Simulation summary

SG4 gives a neutral Cu-on-Al antisite (next to 10 Al and 2 Cu) in CuAl7 in Fm-3m (64-atom cell, Al-rich) (remark: doubtful: it includes the strain energy of another functional's geometry) an E_f of 0.0 eV.

PBEsol predicts that a neutral Bi antisite on the Au site (BiAu) (site 2 of 4) in Au₈Cu₄Bi intermetallic in C2/m (26-atom cell, from the pure elements) has an E_f of 0.2 eV.